First-principles data

With r2SCAN+rVV10, we obtain for non-polar orthorhombic (Pbcn) HfO2 with C on 3.12% of the anion sites and compensating vacancies on 3.12% of the O sites (stress-free, Hf32C2O60 cell) a mean Hf charge state from Bader partitioning, positive for electron loss of 2.69 e, a mean O charge state from Bader partitioning, positive for electron loss of -1.37 e and a mean C charge state from Bader partitioning, positive for electron loss of -1.97 e.
Calculations on an In atom (bonded to 5 O; to 7 O without the defect; 2.63 Å from the defect) at an O vacancy (charge +2; the missing O was bonded to 2 In, 1 Ga and 1 Zn; nearest metals In at 2.0 Å, Ga at 2.1 Å, In at 2.6 Å, Zn at 2.8 Å and Zn at 3.2 Å) in In-Ga-Zn oxide (amorphous, 3:1:2 metal atomic ratio) with r2SCAN (remark: not checked against measurements; a learned potential made the glass; includes a lasting rearrangement of the glass; without the cell's charged background, about 0.2 eV higher per unit of positive charge; with the core hole its sign may differ) yield an initial-state chemical shift of the In 1s binding energy from its mean in the defect-free film of 0.30 eV and an In 1s BE shift (initial state only, same atom, defective minus pristine) of 0.17 eV.
With r2SCAN on r2SCAN+rVV10 geometries, we obtain for a surface Ge atom (bonded to O and 2 Ge, and to F of the adsorbate; 1.5 Å below the adsorbate-free surface's top heavy atom) beside reacted F2 (split into 2 × F (on Ge)) on Ge(100)-2×1 surface saturated with H–Ge–Ge–OH dimers, all oriented the same way within a row (coverage 0.78 per nm²) (remark: other products may be lower) a Bader atomic charge q(Ge) in the electronic ground state of 1.27 e and a Bader charge of Ge with the core hole (hole charge included) of 1.23 e.
Calculations on the reaction O-SiH2(NHtBu)* + OH → O-SiH2(OH)* + NHtBu (ligand's substitution by a radical; following O-H* + SiH2(NHtBu)2 → O-SiH2(NHtBu)* + tBuNH2; the grafted Si is bonded to one O of the surface) on α-cristobalite SiO2(101) terminated by 4.9 non-geminal single silanol groups per nm² (1.63 nm² cell) with ωB97M-V//r2SCAN+rVV10 (remark: not checked against measurements) yield a reaction energy from separated reactants to separated products of -0.65 eV, a reaction energy at the most stable site found, from separated reactants to separated products of -1.04 eV, a reaction energy to the adsorbed product state, referenced to the separated reactants, before desorption of -1.51 eV and a desorption energy E_des (gaseous product) of 0.87 eV.
Calculations on atomic O adsorbed on Ni-terminated δ-Ni2Si(100) (axes b < a < c) precovered with 13.4 Si per nm² (1.05 nm² cell) with r2SCAN+rVV10//rev-vdW-DF2 (remark: the same calculation in rev-vdW-DF2 missed its lab check on clean surfaces) yield a formation energy (reference species: H2O(g), H2(g)) of -1.69 eV and an adsorption energy relative to that on the clean surface (positive = destabilized) of -1.34 eV.
With r2SCAN+rVV10//rev-vdW-DF2, we obtain for the surface reaction Rh(acetylacetonate)* + O* → Rh* + CH3C(O)2CHC(CH3)O* on Rh(100) (acac: acetylacetonate) (remark: the same calculation in rev-vdW-DF2 missed its lab check) an ETS − EIS, with the reactants adsorbed separately as the initial state of 1.57 eV.
Calculations on the aqueous cleavage of the Si-O bond of Si(OH)3-OGe(OH)3 (a cluster model of SiGe's oxide) by HF with HCl (3 further explicit waters, etchant at 1 mol/L, its parts already together, associative path) with B3LYP-D4/C-PCM (remark: this method missed its lab check) yield a Gibbs free energy increase at 25 °C between the two points that define the ωB97M-V barrier of 50.5 kJ mol⁻¹.
With ωB97X-D3(BJ), we obtain for an intermediate of the gas-phase reaction MoH2Cp2 + Si(OCH3)(OSiH3)3 → MoH(OSi(OSiH3)3)Cp2 + CH4 (singlet, whose only reacting bonds are the old Mo-H and the new C-H; second reactant: a molecular model of a methoxy group; surface modeled: silica) a r_Mo–H (bond cleaved in the reaction) of 2.00 Å, a Mayer bond order of the Mo–H bond broken in the reaction of 0.18, a r_C–O (bond cleaved in the reaction) of 2.96 Å, a Mayer bond order of the C–O bond broken in the reaction of 0.00, a r(Mo–O) for the bond made in the reaction of 3.63 Å and a Mayer bond order of the new Mo–O bond made by the reaction of 0.00.
Calculations on the reaction MoH2Cp2* → MoHCp2* + H* on Mo(110) precovered with 11.4 O per nm² (1.75 nm² cell) with rev-vdW-DF2 (remark: this method missed its lab check on clean surfaces' barriers; the layer has a lower arrangement that the search missed; the barrier may be far too high, as the path may not begin at the reactant's lowest pose; the layer rearranges into a higher form than its reference, and a lower one may exist; only an estimate, as no saddle converged) yield a transition-state level on the energy profile, with the gas-phase reactant as zero of -1.56 eV and a change in transition-state energy from the clean surface, with both energies relative to the gas of 2.93 eV.
Calculations on the product complex of the gas-phase reaction Al(CH3CH(CH3)O)(CH3)2 + Si(OH)3(Si(OH)3) → Al(CH3CH(CH3)O)(Si(OH)3)(CH3) + Si(OH)3(CH3) (singlet; second reactant: a molecular model of an oxygen vacancy, which is an Si-Si bond; surface modeled: silica) with r2SCAN-D4//ωB97X-D3(BJ) (remark: not checked against measurements) yield a relative enthalpy at 298 K (vs. separated reactants) of -147.1 kJ mol⁻¹.
Calculations on the ligand redistribution InF3(g) + In(CH3)3(g) → In(CH3)F2(g) + In(CH3)2F(g) with PBE0-D3(BJ)//ωB97X-D3(BJ) (remark: not checked against measurements) yield a ΔHr(T = 298 K) of -88.4 kJ mol⁻¹.
With CCSD(T)//ωB97X-D3(BJ), we obtain for the gas-phase dissociation CrO2H(OiPr) → CrO2(OiPr) + H (remark: not checked against measurements; some of this molecule's thresholds have a large triples correction; spin-contaminated) an energy required to break the bond at T = 0 K of 2.61 eV.